Calculated properties

* the Σ11 (554)/(-1-18)[1-10] asymmetric tilt grain boundary in bcc Mo: LAK + Landauer transport (remark: the same calculation in r2SCAN missed its lab check) area-normalized resistance 1.16 fΩ m², ⟨R⟩ for electrons impinging from the (554) grain 57.2 %, ⟨R⟩ for electrons impinging from the (-1-18) grain 58.4 %, area-normalized Landauer conductance 0.4967 ×10¹⁵ S/m²
* the Σ67 (776)[1-10] symmetric tilt grain boundary in bcc W: LAK + Landauer transport (remark: the same calculation in r2SCAN missed its lab check) area-normalized resistance 1.73 fΩ m², electron reflection coefficient R (mean) 56.1 %, area-normalized Landauer conductance 0.3236 ×10¹⁵ S/m²
* fcc-Ir(111)/Si/fcc-Ir(111) with an interfacial Si areal density of 12.1 nm⁻², order bottom → top, close-packed rows parallel, leads in twin relation: PBEsol + SOC + Landauer transport (remark: the same calculation in r2SCAN missed its lab check on sharp joins of pure metals; an idealized interface) area-normalized resistance 1.01 fΩ m², electron reflection coefficient R (mean) 64.6 %, area-normalized Landauer conductance 0.6414 ×10¹⁵ S/m²
* Σ5 (670)/(9-20)[001] asymmetric tilt grain boundary in fcc Cu: r²SCAN + Landauer transport (remark: this method missed its lab check) area-normalized resistance 0.196 fΩ m², ⟨R⟩ for electrons impinging from the (670) grain 19.8 %, ⟨R⟩ for electrons impinging from the (9-20) grain 17.1 %, area-normalized Landauer conductance 0.9397 ×10¹⁵ S/m²